According to HSE06, the neutral Zn vacancy (next to 2 Se and 2 Te) in Zn4SSe2Te in Amm2 (supercell of 32 atoms) (remark: doubtful: the k-mesh, or the interpolation on it, may be too coarse) has a theoretical E_LUMO − E_HOMO of 0.074 eV.

According to LDA, a Pb substitutional on In (site 2 of 5) in AlIn5As4Sb2 in P3m1 (1/15 substitution) has a theoretical E_LUMO − E_HOMO of 0.000 eV.

At the LDA+U level, a neutral W-on-Cr antisite defect in inverse trirutile WCr2O6 in P42/mnm (supercell of 36 atoms) (remark: not the ground state) shows a theoretical E_LUMO − E_HOMO of 0.000 eV.

According to CAM-B3LYP, Nb substituting for Zr (site 3 of 6) in Zr6O11 in Pmm2 (8.33% Nb) has a theoretical E_LUMO − E_HOMO of 4.016 eV, a net spin magnetization integrated over the cell of 1 μ_B and a largest on-site spin moment of 0.561 μ_B.

At the r2SCAN+rVV10 level, a Pb substitutional on Sb (next to 2 Se and 4 Te) in Ge2Sb2SeTe4 in Cm (1/8 substitution) shows a theoretical E_LUMO − E_HOMO of 0.000 eV.

According to HSE06, a W substitutional on In in chalcopyrite InCuTe2 (25% W-doped) (remark: doubtful: the moment doesn't fit the electron count, so bands are partly filled on this k-mesh) has a theoretical E_LUMO − E_HOMO of 0.000 eV, a net spin magnetization integrated over the cell of 1.25 μ_B and a largest on-site spin moment of 1.000 μ_B.

According to HSE06, a F substitutional on O (site 5 of 6) in SnZnMgO4 in Cm (1/16 substitution) has a theoretical E_LUMO − E_HOMO of 0.000 eV.

At the PBEsol level, a Bi substitutional on Cd in stannite CdCu2GeSe4 in I-42m (1/5 substitution) (remark: doubtful: the moment doesn't fit the electron count, so bands are partly filled on this k-mesh) shows a theoretical E_LUMO − E_HOMO of 0.000 eV.

At the PBEsol level, an Ag substitutional on In in InN (1/18 substitution) shows a theoretical E_LUMO − E_HOMO of 0.000 eV.

According to LDA+U, the neutral H interstitial in MnLiSb in P4/nmm (supercell of 24 atoms) has a theoretical E_LUMO − E_HOMO of 0.109 eV.

At the PBEsol level, AlGaNP in Pmn21 shows a theoretical E_LUMO − E_HOMO of 0.000 eV.

According to r2SCAN+rVV10, Cl substituting for F (site 3 of 4) in CrF5 in Pbcm (1 in 20) has a theoretical E_LUMO − E_HOMO of 0.368 eV.